Simulation summary

reduced-density amorphous InGaZnO4 (ρ = 4.75 g cm⁻³), O atom (neighbours Zn at 1.83 Å (which has 3 O), Ga at 1.88 Å (4 O), In at 2.08 Å (4 O); 3.21 Å from the defect) at an O vacancy (charge +2; the missing O was bonded to 2 In and 1 Zn; nearest metals Zn at 2.4 Å, Zn at 2.8 Å, In at 2.9 Å, Ga at 3.9 Å and Zn at 4.0 Å) by r2SCAN with half a core hole (remark: such values missed their lab check; a learned potential made the glass; includes a lasting rearrangement of the glass) -> shift of the onset of the O K-edge absorption (relative to the same atom without the defect) -0.26 eV, shift of the centroid of the O K-edge absorption (relative to the same atom without the defect) 0.04 eV
In-Ga-Zn oxide (amorphous, 5:1:3 metal atomic ratio), O atom (bonded to 1 In, 1 Ga and 2 Zn; 2.75 Å from the defect) at interstitial H (charge +1; as a hydroxyl; nearest metals In at 2.3 Å, In at 2.5 Å, In at 2.6 Å, Ga at 2.6 Å and In at 3.2 Å) by HSE06 on r2SCAN geometries (remark: such values missed their lab check; a learned potential made the glass) -> quadrupole coupling C_Q of ¹⁷O 2.69 MHz
[Ni(C5H5N)(H2O)5]2+ in water, octahedral, triplet, ligand bound by 1 ring N; ligand, in any protonation state: pyridine by B3LYP-D4/C-PCM with no outer waters -> highest harmonic wavenumber 3828 cm-1
Cl atom loss from gaseous CrO2Cl2 to form CrO2Cl by B2GP-PLYP-D3(BJ)//ωB97X-D3(BJ) (remark: not checked against measurements; the double hybrid and the other functionals disagree; spin-contaminated) -> bond dissociation energy at 0 K 6.29 eV
pristine (100) surface of TiN, reaction ZnEt2 → C4H9Zn* + H* (by C-H scission, with the H going to the surface's N; ZnEt2 = diethylzinc), slab cell with a surface area of 1.16 nm² by r2SCAN+rVV10 (remark: not checked against measurements; the product is barely a minimum) -> reaction energy (from the separated reactants to the adsorbed products) 0.14 eV
product adduct in the gas-phase ligand-exchange reaction of Al(CH3)2Cl with SiH2Cl2 to give Al(CH3)Cl2 and SiH2ClCH3, singlet state by r2SCAN-D4//ωB97X-D3(BJ) (remark: not checked against measurements) -> enthalpy at 298 K relative to the separated reactants -118.1 kJ/mol
InGaZnO4 (R3m) with Nb on 25% of the Ga sites (3.1×10²¹ cm⁻³), crystal with Ga and Zn in separate layers, periodic array of neutral dopants, at the undoped r2SCAN lattice, site symmetry m, no spin-orbit coupling by TASK on r2SCAN geometries (remark: not checked against measurements; another form is close in energy, and other methods may prefer it; its carriers are neither clearly free nor bound) -> mean energy of the lowest majority-spin Nb d level in the conduction band (above the valence band edge) 3.59 eV, bottom of the lowest majority-spin Nb d level in the conduction band (above the valence band edge) 3.30 eV, top of the lowest majority-spin Nb d level in the conduction band (above the valence band edge) 4.23 eV, filling of the lowest majority-spin Nb d level in the conduction band 88 %, share on Nb of the lowest majority-spin Nb d level in the conduction band 71 %
clean Cu(111), Cl atom (bonded to 3 Cu of the surface) of reacted ZnCl2 (split into ClZn (on Cu) and Cl (on Cu)), adsorbed at an areal density of 1.14/nm² by r2SCAN ΔSCF on r2SCAN+rVV10 geometries (remark: not checked against measurements; other products may be lower) -> core-level Cl 2p3/2 binding-energy shift (relative to Cl bonded to Zn in gaseous ZnCl2, after adding the adsorbate-free surface's work function) -2.94 eV, initial-state part of the Cl 2p3/2 shift (relative to Cl bonded to Zn in gaseous ZnCl2, after adding the adsorbate-free surface's work function) 0.36 eV, final-state (screening) part of the Cl 2p3/2 shift (relative to Cl bonded to Zn in gaseous ZnCl2, after adding the adsorbate-free surface's work function) -3.30 eV
gaseous SiMe3(NHtBu), name: (tert-butylamino)trimethylsilane by ωB97X-D3(BJ) -> zero-point energy 6.835 eV
α-cristobalite SiO2(101) surface with 4.9 single silanol groups per nm², C atom (in C4H11O2Si; bonded to 2 H and 2 C) of the adsorbed product of the step O-Si(nPr)(OMe)2* + H2O → O-Si(nPr)(OH)(OMe)* + MeOH (earlier: Si(nPr)(OMe)3 binds at O-H and loses OMe as MeOH), adsorbed at an areal density of 0.61/nm² by HSE06 ΔSCF on r2SCAN+rVV10 geometries (remark: its lab check passed, but had no case like this; the product may have lower forms) -> core-level C 1s binding energy (from the vacuum level of the adsorbate-free surface, calibrated to one measured line) 290.42 eV
protonolysis reaction SiH2Cl2(g) + CH3OH(g) → SiH2ClOCH3(g) + HCl(g) by transition-state theory with Eckart tunneling on r2SCAN-D4//ωB97X-D3(BJ) (remark: the same calculation in ωB97M-V missed its lab check on rates; part of the path wasn't followed, so the barrier may be higher) -> log10 of the rate constant in cm³ molecule⁻¹ s⁻¹ (100 °C, high-pressure limit) -18.7, log10 of the rate constant in cm³ molecule⁻¹ s⁻¹ (200 °C, high-pressure limit) -17.8, log10 of the rate constant in cm³ molecule⁻¹ s⁻¹ (300 °C, high-pressure limit) -17.1, log10 of the rate constant in cm³ molecule⁻¹ s⁻¹ (400 °C, high-pressure limit) -16.6
a-InGaO (In:Ga = 1:1), O atom (bonded to 3 In and 1 Ga at 1.96 to 2.21 Å), quenched, defect-free, sample ID 3 by HSE06 on r2SCAN geometries (remark: such values missed their lab check; a learned potential made the glass) -> quadrupole coupling C_Q of ¹⁷O 2.99 MHz
c-CH2CH2CH2CH2CH2/Mo(111) by optB88-vdW//rev-vdW-DF2 (remark: the same calculation in rev-vdW-DF2 missed its lab check on binding energies) -> harmonic free energy of adsorption at 10 Pa (200 °C) 0.49 eV, harmonic free energy of adsorption at 10 Pa (300 °C) 0.72 eV, harmonic free energy of adsorption at 10 Pa (400 °C) 0.94 eV
single Cu adatom on 4H-SiC(0001), with one H on each top Si atom by r2SCAN+rVV10 -> distance to the nearest H atom (at the easiest hop's saddle) 1.75 Å, height above the clean surface's outermost atom (at the easiest hop's saddle) 0.87 Å, Bader charge (at the easiest hop's saddle) 0.06 e, magnitude of its Hirshfeld spin moment (at the easiest hop's saddle) 0.64 μB
monoclinic hafnium dioxide (P21/c), point defect C_O, O site type: 3 × Hf at mean 2.08 Å, spin polarization 0 μB at q = +2 and 1 μB at q = +1, metastable minimum used for q = +2 by HISS (remark: one charge is never the lowest (negative U); the spin is unsure; a lower electronic state was found; such barriers missed their lab check, and real ones can be far lower) -> classical capture barrier from the configuration-coordinate curves (electron capture at charge +2) 0.87 eV, Marcus capture barrier (electron capture at charge +2) 0.73 eV
Lu-doped tetragonal (P42/nmc) Hf0.5Zr0.5O2 with Lu on 6.25% of cation sites and compensating vacancies on 1.56% of O sites, epitaxially strained to the (111) plane of the polar phase at 0% biaxial strain, in its own lowest-energy orientation, single Hf15Zr15Lu2O63 SQS by r2SCAN+rVV10 -> density 8.406 g/cm³, effective polar phonon frequency 203 cm-1
amorphous In-Ga-Zn oxide (In:Ga:Zn = 1:3:6), Zn atom (bonded to 4 O; 3.63 Å from the defect) at interstitial H (charge -1; as H on metal; nearest metals Ga at 1.6 Å, In at 2.4 Å, Zn at 2.9 Å, Ga at 2.9 Å and Ga at 3.0 Å) by HSE06 on r2SCAN geometries (remark: such values missed their lab check; a learned potential made the glass; usually not the lowest form at this charge) -> quadrupole coupling C_Q of ⁶⁷Zn -17.9 MHz
complexation equilibrium [Pt(H2O)4]²⁺ + Cl⁻ ⇌ [PtCl(H2O)3]⁺ + H2O in water by PBE0-D3(BJ)/SMD//B3LYP-D4 with 12 explicit outer waters (remark: the same calculation in ωB97M-V/SMD missed its lab check; the method's mean absolute error on like measurements is 2.2 log units) -> log10 of the binding constant at 25 °C 6.4
slab of Si(100)-(2×1) with the dimer atoms capped by one OH each along one side of the row and one H each along the other, and 2.5 OH per nm² subsequently exchanged for F, recoil ejection of F from the surface, outward normal impulse on the fluorine atom, bound to 1 surface silicon atom and recessed 0.60 Å from the highest atom, 1.18 nm² simulation cell at 0 K by HSE06 on r2SCAN geometries (remark: the same calculation in r2SCAN missed its lab check on differences between elements' cohesive energies) -> frozen-atom removal energy (to take neutral F far away with every atom frozen) 5.68 eV
CH2CHC* + O* → CHCHC* + OH* on Ir(211) by harmonic transition-state theory on optB88-vdW//rev-vdW-DF2 (remark: the same calculation in rev-vdW-DF2 missed its lab check on barriers) -> log10 of the forward rate constant in s⁻¹ (200 °C, per site at unit coverages) -2.9, log10 of the forward rate constant in s⁻¹ (300 °C, per site at unit coverages) 0.0, log10 of the forward rate constant in s⁻¹ (400 °C, per site at unit coverages) 2.1, log10 of the backward rate constant in s⁻¹ (300 °C, per site at unit coverages) -2.7
the aqueous half-reaction [Fe(C3H4N2)(H2O)5]³⁺ + e⁻ ⇌ [Fe(C3H4N2)(H2O)5]²⁺, ligand, in any protonation state: imidazole by ωB97M-V/SMD//B3LYP-D4 with no outer waters and a literature proton hydration energy (remark: this method missed its lab check; the method's mean absolute error on like measurements is 0.49 V) -> standard reduction potential vs SHE 1.80 V
Rh2YSi2 (I4/mmm), after r2SCAN structural relaxation by HSE06 + Boltzmann transport with a constant mean free path (remark: the same calculation in r2SCAN missed its lab check) -> apparent carrier density from the size of the mean Hall coefficient at 295 K 1.80 ×10²² cm⁻³, Hall mobility at 295 K per nm of mean free path 2.11 cm²/(V s)
gas-phase dissociative electron attachment e⁻ + YCl3(SMe2) → YCl2(SMe2) + Cl⁻ by PBE0-D3(BJ)//ωB97X-D3(BJ) (remark: not checked against measurements) -> thermochemical threshold energy at 0 K 2.15 eV
Al-doped tetragonal (P42/nmc) HfO2 with Al on 12.5% of cation sites and compensating vacancies on 3.12% of O sites, σ = 0, single SQS configuration, Hf28Al4O62 by r2SCAN+rVV10 (remark: not checked against measurements; the tetragonal cell is distorted, and is tetragonal only on average) -> Hill bulk modulus 197 GPa, Hill shear modulus 79 GPa
Hf0.5Zr0.5O2:Y (Pca2₁, 6.25% cation-site substitution, 1.56% of O sites vacant for charge balance), (111) epitaxial film, biaxial strain of +1%, alloy modelled by one Hf15Zr15Y2O63 SQS, spatially uniform switching where the spacer layers turn polar and the polar layers turn into spacers by r2SCAN+rVV10 -> volume per cation site (at the transition state) 34.03 Å³, calculated band gap (at the transition state) 4.11 eV
clean Pt(111), reaction Ru(tmm)(CO)3 → C7H5O3Ru* + H* (by C-H scission; Ru(tmm)(CO)3 = tricarbonyl(trimethylenemethane)ruthenium), at a gas pressure of 10 Pa, in a 1.07 nm² simulation cell by transition-state theory on r2SCAN+rVV10 (remark: this method missed its lab check on sticking probabilities; its electronic state is in doubt; with estimated vibrations) -> log10 of the reverse rate constant in s⁻¹ (250 °C) 6.3, log10 of the reaction probability per collision (250 °C) 0.0
clean W(110), ordered monolayer of the carboxylic acid C9H18O2 (R-COOH → RCOO* + ½ H2, R = octyl), surface density 3.54 molecules per nm², 1 in each cell by rev-vdW-DF2 (remark: this kind of calculation missed its lab check; a carboxylate has bent over, and binds through its carbon too) -> monolayer thickness (from the uncoated surface's top atom to the molecules', not counting H) 8.3 Å
vacancy of Sn beside a vacancy of S in free-standing monolayer 1T-SnS2 by rev-vdW-DF2 (remark: one charge is never the lowest in HSE06 (negative U); an unsure charge correction; such values missed their lab check) -> transition level above valence band (-1/-2) 1.82 eV, transition level below conduction band (-1/-2) -0.34 eV, transition level relative to the vacuum level (-1/-2) -5.12 eV
the gas-phase reaction GeH3(NMe2) → GeH3 + NMe2 by CCSD(T)//PBE0-D3(BJ) (remark: not checked against measurements) -> bond dissociation enthalpy at 298 K 302.7 kJ/mol
*CHNH → *CH + *NH on the Si-terminated (10-12) facet of TaSi2 by harmonic transition-state theory on rev-vdW-DF2 (remark: this method missed its lab check on barriers; the surface itself rearranges) -> log10 of the backward rate constant in s⁻¹ (300 °C, per site at unit coverages) -2.6
Zr5Pt3 (P63/mcm), r2SCAN structure by r2SCAN -> mean Fermi velocity 2.57 ×10⁵ m/s
clean Ru(0001), (2,4-dimethylpentadienyl)(ethylcyclopentadienyl)ruthenium adsorbed on a full inhibitor layer of (dimethylamino)trimethylsilane (bound by SiMe3(NMe2) → SiC5H14N* + ½ H2; 1.9 per nm²), less one molecule per cell,, slab cell with a surface area of 1.57 nm² by transition-state theory on optB88-vdW//r2SCAN+rVV10 (remark: not checked against measurements; with estimated vibrations) -> Arrhenius activation energy of molecular desorption (250 °C) 1.21 eV, log10 of the rate constant of molecular desorption in s⁻¹ (150 °C) 4.5, log10 of the rate constant of molecular desorption in s⁻¹ (250 °C) 7.3, log10 of the rate constant of molecular desorption in s⁻¹ (350 °C) 9.1